1. 4H-silicon carbide in #186, point defect Coᵢ, 4H polytype, charge +1, spin 1, about C3v symmetry, nucleus: Co with 6 C at 2.12 to 2.29 Å and 6 Si at 2.12 to 2.53 Å, part of the defect and with the most spin: hybrid DFT (HSE06) Voronoi spin population of the atom 1.691 electrons, PAW-sphere s spin population of the atom 0.002 electrons, l = 1 component of the spin population in the atom's PAW sphere 0.007 electrons, d-orbital spin population in the atom's PAW sphere 1.672 electrons
2. monoclinic HfO2 in P21/c, Cu on Hf's site, charge -2, spin 1/2, about C1 symmetry, nucleus: Hf with 7 O at 2.01 to 2.27 Å, 3.6 Å from the atom with the most spin: DD-PBE0 on HSE06 geometries Voronoi spin population of the atom 0.003 electrons
3. Si (silicon), Ga_{Si}–Zn_{Si} center, charge 0, spin 1/2, about Cs symmetry, nucleus: Si with 4 Si at 2.36 to 2.37 Å, 3.82 Å from the atom with the most spin, mean of 2 alike: DD-PBE0 on HSE06 geometries (remark: probably depends on the cell's size) Voronoi spin population of the atom 0.017 electrons
4. α-quartz silica, F_{O}–Hᵢ center, charge +1, spin 1/2, about C1 symmetry, nucleus: Si with 3 O at 1.57 to 1.59 Å and 1 F at 1.79 Å, 1.98 Å from the atom with the most spin: r2SCAN on HSE06 geometries (remark: this charge is never the stable one) Voronoi spin population of the atom 0.012 electrons
5. rutile tin dioxide in #136, point defect C_{O}, charge -1, spin 1/2, about C2v symmetry, nucleus: Sn with 6 O at 2.03 to 2.07 Å, 4.85 Å from the atom with the most spin, mean of 4 alike: PBEsol on HSE06 geometries Voronoi spin population of the atom 0.001 electrons
6. beta-Si3N4 in P63/m, C on N's site next to C on Si's site, charge 0, spin 1/2, on the N site with 3 Si at a mean 1.73 Å, about Cs symmetry, nucleus: Si with 3 N at 1.73 to 1.75 Å and 1 C at 1.86 Å, 1.86 Å from the atom with the most spin: DD-PBE0 on HSE06 geometries Voronoi spin population of the atom 0.016 electrons
7. zinc-blende SiGe in F-43m, vacancy of Ge next to a vacancy of Si, an ordered alloy, charge -3, spin 1/2, about C1 symmetry, nucleus: Si with 4 Ge at 2.41 to 2.45 Å, 5.57 Å from the atom with the most spin: DD-PBE0 on HSE06 geometries (remark: sensitive to the k-mesh) Voronoi spin population of the atom 0.025 electrons